Pb2Th5O12 (C2/m) was studied in DFT (r2SCAN), where its theoretical density equals 9.39 g/cm^3 and its cohesion energy equals 7.14 eV per atom. Y$_2$Hf$_4$O$_{11}$ (Cm) was studied in DFT-PBE, where its theoretical density equals 8.21 g/cm^3 and its cohesion energy equals 7.47 eV per atom. VMnBe4 (F-43m) (no spin) was studied in DFT (r2SCAN), where its theoretical density equals 4.46 g/cm^3, its cohesion energy equals 4.11 eV per atom and its electronic density of states at the Fermi level N(E$_F$) equals 0.15 per eV per atom. SrMn$_2$NiAs$_2$ (P2/c) was studied in DFT (r2SCAN), where its theoretical density equals 5.97 g/cm^3, its decomposition energy ΔE$_d$ (compound minus competing phases) equals 156 meV/atom, its cohesion energy equals 3.74 eV per atom and its electronic density of states at the Fermi level N(E$_F$) equals 0.29 per eV per atom. Within r2SCAN+rVV10, BaO$_2$·2H$_2$O (Cmm2) is found to have a theoretical density of 3.86 g/cm^3, a decomposition energy ΔE$_d$ (compound minus competing phases) of 99 meV/atom and a cohesion energy of 3.93 eV per atom. Within DFT (r2SCAN), NiPd3S4 (P42/m) is found to have a theoretical density of 6.28 g/cm^3, a decomposition energy ΔE$_d$ (compound minus competing phases) of -16 meV/atom and a cohesion energy of 4.08 eV per atom. Within r2SCAN+rVV10, SrI$_2$ (Pnma) is found to have a theoretical density of 4.95 g/cm^3, a decomposition energy ΔE$_d$ (compound minus competing phases) of 20 meV/atom and a cohesion energy of 3.54 eV per atom. When SrI2 (Pbca) is measured, the density is 4549 kg/m³, or 4.549 g/cm³ (298 K) and the cohesive energy is 224.2 kcal/mol, or 3.241 eV per atom. Within DFT (r2SCAN), Ba$_2$CaIrO$_6$ (Fm$\bar{3}$m) is found to have a theoretical density of 6.83 g/cm^3, a decomposition energy ΔE$_d$ (compound minus competing phases) of -96 meV/atom and a cohesion energy of 5.43 eV per atom. V$_2$OI$_2$ (I4/mmm) was studied in r2SCAN+rVV10, where its theoretical density equals 5.29 g/cm^3 and its cohesion energy equals 4.38 eV per atom. Within DFT (r2SCAN), Cu3ScS3 (R-3) is found to have a theoretical density of 4.85 g/cm^3, a decomposition energy ΔE$_d$ (compound minus competing phases) of 10 meV/atom and a cohesion energy of 4.45 eV per atom. Within DFT-PBE, EuSiN2 (P21/c) is found to have a theoretical density of 6.30 g/cm^3 and a cohesion energy of 5.41 eV per atom. Within r2SCAN+rVV10, MnCrO$_3$ (P$\bar{1}$) is found to have a theoretical density of 5.24 g/cm^3, a decomposition energy ΔE$_d$ (compound minus competing phases) of 19 meV/atom and a cohesion energy of 5.44 eV per atom. CsMn4AsSe3 (Amm2) was studied in DFT (r2SCAN), where its theoretical density equals 4.04 g/cm^3 and its cohesion energy equals 3.61 eV per atom. CaBe(CO$_3$)$_2$ (I$\bar{4}$2d) was studied in DFT (r2SCAN), where its theoretical density equals 2.77 g/cm^3, its decomposition energy ΔE$_d$ (compound minus competing phases) equals 13 meV/atom and its cohesion energy equals 6.05 eV per atom. Within DFT (r2SCAN), Li$_3$ScCl$_6$ (C2/m) is found to have a theoretical density of 2.23 g/cm^3, a decomposition energy ΔE$_d$ (compound minus competing phases) of 3 meV/atom and a cohesion energy of 3.87 eV per atom. Within DFT (r2SCAN), ScMnBe$_4$ (F$\bar{4}$3m) is found to have a theoretical density of 3.45 g/cm^3, a decomposition energy ΔE$_d$ (compound minus competing phases) of 35 meV/atom, a cohesion energy of 3.91 eV per atom and an electronic density of states at the Fermi level N(E$_F$) of 0.60 per eV per atom. Within DFT (r2SCAN), MgCl$_2$·H$_2$O (P2$_1$) is found to have a theoretical density of 2.06 g/cm^3, a decomposition energy ΔE$_d$ (compound minus competing phases) of 14 meV/atom and a cohesion energy of 3.59 eV per atom. Within r2SCAN+rVV10, Zr2IBr3 (Pm) is found to have a theoretical density of 5.51 g/cm^3, a decomposition energy ΔE$_d$ (compound minus competing phases) of 26 meV/atom and a cohesion energy of 4.35 eV per atom. Zr$_2$Sb (I4/mmm) was studied in DFT (r2SCAN), where its theoretical density equals 7.42 g/cm^3, its decomposition energy ΔE$_d$ (compound minus competing phases) equals -26 meV/atom, its cohesion energy equals 5.39 eV per atom and its electronic density of states at the Fermi level N(E$_F$) equals 0.64 per eV per atom. Within r2SCAN+rVV10, AgNiF$_4$ (P2$_1$/c) is found to have a theoretical density of 5.76 g/cm^3, a decomposition energy ΔE$_d$ (compound minus competing phases) of -6 meV/atom, a cohesion energy of 3.75 eV per atom and an electronic density of states at the Fermi level N(E$_F$) of 0.19 per eV per atom. CdC$_6$I$_2$ (P6$_3$mc) was studied in r2SCAN+rVV10, where its theoretical density equals 4.38 g/cm^3, its decomposition energy ΔE$_d$ (compound minus competing phases) equals 11 meV/atom, its cohesion energy equals 5.84 eV per atom and its electronic density of states at the Fermi level N(E$_F$) equals 0.00 per eV per atom. Lu$_3$IrAl$_3$Si$_2$ (P$\bar{6}$2m) was studied in DFT-PBE, where its theoretical density equals 8.55 g/cm^3, its decomposition energy ΔE$_d$ (compound minus competing phases) equals -51 meV/atom, its cohesion energy equals 5.21 eV per atom and its electronic density of states at the Fermi level N(E$_F$) equals 0.26 per eV per atom. Within r2SCAN+rVV10, wolframite-type NiWO$_4$ is found to have a theoretical density of 8.09 g/cm^3. Within DFT (r2SCAN), Zr$_2$Ru (I4/mcm) is found to have a theoretical density of 7.76 g/cm^3, a decomposition energy ΔE$_d$ (compound minus competing phases) of 85 meV/atom, a cohesion energy of 6.29 eV per atom and an electronic density of states at the Fermi level N(E$_F$) of 0.85 per eV per atom. NbPSe (Immm) was studied in DFT (r2SCAN), where its theoretical density equals 6.38 g/cm^3, its decomposition energy ΔE$_d$ (compound minus competing phases) equals 57 meV/atom, its cohesion energy equals 4.95 eV per atom and its electronic density of states at the Fermi level N(E$_F$) equals 0.35 per eV per atom. Within DFT (r2SCAN), CuTiSnS$_4$ (Imma) is found to have a theoretical density of 4.35 g/cm^3, a decomposition energy ΔE$_d$ (compound minus competing phases) of 21 meV/atom and a cohesion energy of 4.27 eV per atom. Within DFT-PBE, Heusler PbPd2U is found to have a theoretical density of 13.08 g/cm^3, a decomposition energy ΔE$_d$ (compound minus competing phases) of 106 meV/atom, a cohesion energy of 4.41 eV per atom and an electronic density of states at the Fermi level N(E$_F$) of 1.38 per eV per atom. AlTl2LiCl6 (Fm-3m) was studied in r2SCAN+rVV10, where its theoretical density equals 4.77 g/cm^3, its decomposition energy ΔE$_d$ (compound minus competing phases) equals 10 meV/atom and its cohesion energy equals 3.48 eV per atom. Within DFT (r2SCAN), W$_2$Re$_3$Co$_3$B$_4$ (Pm) (non-spin-polarized) is found to have a theoretical density of 15.16 g/cm^3, a cohesion energy of 6.67 eV per atom and an electronic density of states at the Fermi level N(E$_F$) of 0.505 per eV per atom. Na3Cu7S7 (R3m) was studied in DFT (r2SCAN), where its theoretical density equals 4.19 g/cm^3, its cohesion energy equals 3.59 eV per atom and its electronic density of states at the Fermi level N(E$_F$) equals 0.604 per eV per atom. Within DFT (r2SCAN), Na$_2$Ag$_3$SbO$_8$ (R$\bar{3}$) is found to have a theoretical density of 5.24 g/cm^3, a decomposition energy ΔE$_d$ (compound minus competing phases) of 34 meV/atom and a cohesion energy of 3.47 eV per atom. Within r2SCAN+U, La$_2$MnTiO$_6$ (Fm$\bar{3}$m) is found to have a theoretical density of 6.30 g/cm^3 and a decomposition energy ΔE$_d$ (compound minus competing phases) of 134 meV/atom.